compound; space group; case; theory; cell volume per atom [Å3/atom]
CoPd3Pt3; R3m; spins antiparallel between neighbouring (11-20) planes; DFT-PBEsol; 14.3